When the reaction C2H2N3* + H* → triazole at a full inhibitor layer of 1,2,4-triazole (bound by triazole + NH2* → C2H2N3* + NH3; 3.4 per nm²) on a-Si3N4 with 4.3 NH2/nm² and 4.3 NH/nm² (1.16 nm² supercell) is calculated with r²SCAN+rVV10 (remark: this method missed its lab check on layers' densities and losses; a higher saddle may lie on the way; its edge-sharing tetrahedra may be unusually reactive; one patch of a glass that a learned potential made; the slab has a lower form), the Ea is 1.73 eV.
We ran r²SCAN+rVV10 on the reaction B-O-H* + HfCl4 → B-O-HfCl3* + HCl (next cycle's ligand exchange; following O-H* + BCl3 → O-BCl2* + HCl and then O-BCl2* + H2O → O-BCl(OH)* + HCl and then O-BCl(OH)* + H2O → O-B(OH)2* + HCl; the grafted B is bonded to one O of the surface) on α-cristobalite SiO2(101) with 4.9 single silanols per nm² (1.63 nm² cell) (remark: this method missed its lab check on barriers) and found that its ΔE‡ (from the adsorbed state) is 0.70 eV, its ETS relative to separated reactants is -0.41 eV, its activation energy of the reverse reaction starting from the adsorbed products is 0.27 eV and its Ea,overall incl. desorption (largest energy increase from any state to a later one) is 1.02 eV.
We ran rev-vdW-DF2//r²SCAN+rVV10 on the reaction N-H* + Ru(chd)(CO)3 → N-Ru(CO)3(chd·H)* (with further changes of bonds; Ru(chd)(CO)3 = tricarbonyl(1,3-cyclohexadiene)ruthenium) on AlN(0001) fully covered by NH2 and NH3 in a 3:1 ratio, one per top Al site (1.00 nm² supercell) (remark: r2SCAN+rVV10 missed its lab check on barriers; the polar slab has an unscreened field) and found that its barrier height measured from the adsorbed state is 2.61 eV and its ETS relative to the separated reactants is 2.10 eV.
When the etch step (*Ge)(*Si)(*SiCl)GeCl + HCl(g) → (*Ge)(*SiCl)GeCl2 + *SiH (HCl breaking the Ge-Si back bond) on Cl-terminated Si0.5Ge0.5(100)-(2×1) with one Cl per dimer atom (at the Ge that starts bonded to Cl at 2.16, Si at 2.41, Si at 2.47 and Ge at 2.44 Å, whose 2.41 Å bond breaks, 1.22 nm² cell) is calculated with r²SCAN+rVV10 (remark: this method missed its lab check on barriers; a higher saddle may lie on the way; a lower path may exist; one random arrangement of the alloy; other bonds change too), the barrier height ΔE‡ above the adsorbed pre-reaction complex is 1.87 eV, the TS energy relative to isolated reactants is 1.70 eV and the overall reaction barrier, taken as the greatest climb from any state to one after it is 1.87 eV.